Cd2 K1 Te4 Y1 (P-3m1) by DFT-HSE06 => calculated smallest valence-to-conduction band separation at the same k-point 1.97 eV
C1 Hf1 P1 Ta1 (R3m) by DFT-r2SCAN => density ρ 11.78 g/cc, cohesive energy per atom 7.36 eV atom⁻¹, N(E_F) 0.056 per eV per atom